Simulation summary

Compound & Symmetry & Case & Theory & E_vac − E_VBM [eV] \\
\hline
reidite (ZrSiO4) & I4_1/a & (001)-oriented surface, 8.0 Å thick film & DFT-PBE & 7.38 \\
SnSi3 & Pmn21 & (100) surface, 4.0 Å film, hydrogen-capped & WC & 5.01 \\